Simulation summary

[optB86b-vdW] Ti2ZrCoRh2 (I4mm): calculated band gap E_g = 0.0 eV
[vdW-DF-C09] NiPtBi2 (P-3m1, trigonal): density of states N(E) averaged over approximately E_F ± 0.2 eV = 0.565 states/eV per atom, mean carrier speed at the Fermi energy = 7.316 10⁵ m/s, VRH shear modulus G = 33.91 GPa, E_VRH = 92.07 GPa, elastic stiffness c11 = 141.7 GPa, elastic stiffness c12 = 87.80 GPa
[GGA-PBEsol] RuIr2Co2(10-10) (P-3m1, trigonal), film thickness 6.9 Å: E_surf = 3.2 J/m^2
[HISS] CdI2-type SiS2 (P-3m1), sheet, 1 layer: electron effective mass = 0.26 m_e